triclinic InGa<sub>3</sub>S<sub>6</sub> in P1 / PET-OMat-S+D3(BJ) (machine-learned potential) (remark: doubtful: the cell and its end members may not have kept one structure) / energy of mixing from Ga2S3 and In2S3 in the Cc structure 4.463 meV/atom
Zr2InN in Cmcm / r2SCAN / volume 17.2 Å³ per atom